DFT results

Crystal & Space group & Case & Method & Remark & Result \\
\hline
Al12Re (001) surface & Im-3 & 3.7 Å thick layer & DFT-HSE06 & - & calculated electronic band gap 0.00 eV \\
Ir4PtAl5 & P4/mmm & - & MS-B86bl & - & near-Fermi-level density of states (DOS, window half-width ≈ 0.2 eV) 0.185 states/eV per atom \\
Ni5As (110) surface & C2/m & 12.2 Å thick layer & DFT-HSE06 & - & work function φ 4.94 eV \\
Ag2O3 & Fdd2 & chromium-for-silver substitution (Cr_Ag), 1 out of 12 & DFT-r2SCAN & doubtful & lattice constant b 13.02 Å; ⟨d_NN⟩ (dopant site, 4-fold coordination) 1.804 Å \\
Ni2BaSi & Pmmn & - & MACE-MPA-0 (machine-learned potential) & - & lowest Γ-point phonon frequency excluding acoustic modes (imaginary reported as negative) 42.50 cm^-1 \\
CsCa2O6I & R3 & - & HLE16 & doubtful & reciprocal of the direction-averaged inverse hole effective mass 4.988 m0 \\
CdHg2Zn2Te5 & I-4m2 & (100) surface, 6.7 Å film & DFT-HSE06 & - & calculated electronic band gap 1.70 eV \\
GaIn7As5Sb3 & R3m & neutral arsenic vacancy (V_As) (site 3 of 5), 48-atom cell, μ_i = μ_i(pure element) & SevenNet-l3i5 (machine-learned potential) & - & E_form 1.91 eV \\